Computed values

Crystal & Symmetry & System & Theory & Remark & Result & observed \\
\hline
PtFe & Pm-3m, #221 & - & BLYP & not the ground state & density of states within about 0.2 eV of the Fermi level 1.440 states/eV per atom; mean Fermi velocity 3.082 10⁵ m/s; spin polarisation near the Fermi level -78.99 %; largest spin moment on one atom 3.110 μB & PtFe (CuAuI type, P4/mmm): ordered moment = 2.8 μB (for Fe, 300 K, atomically ordered) \\
SnO2 & Fd-3m, #227 & - & PBE & - & shear modulus (Hill average) 13.93 GPa; Young's modulus (Hill average) 39.38 GPa; elastic constant C11 84.74 GPa; elastic constant C12 71.44 GPa; elastic constant C44 22.75 GPa & SnO2 (P42/mnm): Young's modulus = 263 GPa (298 K); SnO2 (cassiterite (rutile structure), P42/mnm): shear modulus = 101.8 GPa (298 K, isotropic average) \\
BaAgAs & P63/mmc & - & LDA & - & elastic constant C44 32.19 GPa; Poisson's ratio (Hill average) 0.251; longitudinal speed of sound in a polycrystal 3.913 km/s; transverse speed of sound in a polycrystal 2.257 km/s; elastic Debye temperature 252.3 K & - \\
Mg2CdZn3O6 & Cm, #8 & (001)-plane biaxial strain: +0.5% & PBEsol & doubtful & hole mass (harmonic mean over directions) 0.647 m_e & - \\
SnSrHf2O6 & P4/mmm, #123 & - & mBJ & - & theoretical band gap 3.79 eV & - \\
Cu6GaSn & Pmm2, #25 & - & PBEsol & - & volume 13.0 Å³/atom & - \\
In5NAs4 & R3m, #160 & strained +6.75% in shear between [0001] and [1-100] & GFN1-xTB (tight binding) & doubtful: the cells may differ in a second way, such as a distortion that only some of them made, so their differences needn't come from the stated change & energy relative to the unstrained cell 1.601 meV/atom; shear stress 0.584 GPa & - \\
TaMoSeTe3 & - & ultrathin sheet & WC & - & theoretical band gap 0.00 eV & - \\